Rh12Ho2As7(3-2-11) slab (space group P-3, trigonal) by DFT (r2SCAN) => workfunction 4.50 eV
GeO2 (space group I4/m, tetragonal) by DFT-PBEsol => formation enthalpy -1.70 eV atom⁻¹; vs experimental value: GeO2 (quartz type, P3121): formation enthalpy = -131.7 kcal/mol
Ca10O25As6 (space group P-6, hexagonal) by DFT (r2SCAN) => calculated electronic band gap 2.94 eV
Bi2O8Se2 (space group C2/c, monoclinic) by HSE06+D3 => formation enthalpy -0.94 eV atom⁻¹